First-principles data

ordered Hf0.5Zr0.5S0.75Se1.25 (P3m1), +3% biaxial strain parallel to (0001), zero out-of-plane strain; rVV10; strain energy: 18.86 meV per atom; mean in-plane stress σ_∥ (positive = tensile): 3.824 GPa
ordered BeS0.8Te0.2 (I-4m2); r²SCAN (remark: without LO-TO splitting); highest optical phonon frequency at Γ: 632 cm-1
Zr3Rh2PdAl3 (P-62m); BLYP; mean atomic volume: 18.2 Å^3/atom
Cu2CdSiSSe3 (Cm), uniaxially strained by -0.8% along [100]; HSE06; frequency of the lowest Γ-point optical mode (negative values denote imaginary frequencies): 52.06 cm-1